Calculated properties

[LDA] monoclinic ordered Sn₀.₂₅Ge₀.₇₅ [C2], (100) surface plane, d_slab = 4.2 Å, hydrogen termination: ionisation energy = 4.94 eV
[LDA] AlB2-type molybdenum diboride, Zr substitutional on Mo, 1 out of 18: near-Fermi-level density of states (DOS, window half-width ≈ 0.4 eV) = 0.479 states/eV per atom
[HISS] orthorhombic BaAuZn₂Ga [Fmm2]: calculated band gap E_g = 0.00 eV
[HISS] orthorhombic Zr₃GaC [Cmcm]: near-Fermi-level density of states (DOS, window half-width ≈ 0.4 eV) = 0.445 states/eV per atom
[r²SCAN-L] MoRu2Si [P4/mmm]: near-Fermi-level density of states (DOS, window half-width ≈ 0.2 eV) = 0.575 states/eV per atom, average Fermi velocity = 5.285 10⁵ m/s
[HISS] K2Pt [Fm-3m], (311) surface, 11.3 Å film: calculated minimum direct band gap = 1.703 eV
[HSE06] orthorhombic MoRu₆Al₅ [Immm], (001) surface plane, 6.3 Å slab: near-Fermi-level density of states (DOS, window half-width ≈ 0.2 eV) = 0.387 states/eV per atom
[PBEsol] orthorhombic CuHgSI [Pna2₁], (010) surface plane, 12.5 Å slab: ionisation energy = 5.13 eV